- Cu2CdGeTeSSe2 (space group Cm): rev-vdW-DF2 mixing enthalpy with respect to Fmm2 Cu2CdGeS2Se2 and Fmm2 Cu2CdGeTe2Se2 -0.882 meV/atom